DFT results

Q: What does PBEsol on HSE06 geometries give for Re on Mg's site in MgO (space group Fm-3m) (charge +3, spin 1, about D4h symmetry, nucleus: Mg with 6 O at 2.03 to 2.19 Å, 3.06 Å from the atom with the most spin, mean of 8 alike)?
A: The quadrupole coupling eQVzz/h of ²⁵Mg is -2.73 MHz and the net spin on the atom (in its Voronoi cell) is 0.005 electrons.